[r2SCAN+rVV10] Ni2PtSe6 (nickel platinum selenide) in C2/m: bulk resistivity times mean free path along the axis where the product is largest = 21.6 ×10⁻¹⁶ Ω m²